Calculated properties

Within DFT-PBEsol, Ta2TiNb12 (space group I4/m) is found to have a bulk modulus of 182 GPa.

GaPd₄La (space group Cmmm) was studied in HSE12s, where its bulk modulus equals 125 GPa.

Within EAM (force field), Cu4Ag2Al9 (space group C2) is found to have a bulk modulus of 110 GPa.

Within DFT-PBEsol, TiSiNbGe₃ (space group C2) is found to have a bulk modulus of 147 GPa.

Within DFT-PBEsol, CrRu2 (space group C2/m) is found to have a bulk modulus of 316 GPa.

Sc₅O₂ (space group C2/c) was studied in DFT-PBEsol, where its bulk modulus equals 102 GPa.

Within DFT-PBEsol, GaHg₂AgSe₂S₂ (space group Fmm2) is found to have a bulk modulus of 60 GPa.

Within PET-MAD-S 1.6 (machine-learned potential), PtIr₂Sc₄ (space group R-3m) is found to have a bulk modulus of 122 GPa.

Within PET-OMAD-S (machine-learned potential), W2P3 (space group C2/m) is found to have a bulk modulus of 147 GPa.

ordered BeSn₀.₅Si₀.₅P₂ (space group I-4) was studied in DFT-PBEsol, where its bulk modulus equals 87 GPa.

NiInSn (space group F-43m) was studied in DFT-r2SCAN (remark: doubtful: the k-mesh, or the interpolation on it, may be too coarse), where its bulk modulus equals 96 GPa.

Bi₃Pu₄Sb (space group Pm-3m) was studied in PET-OMat-S (machine-learned potential), where its bulk modulus equals 49 GPa.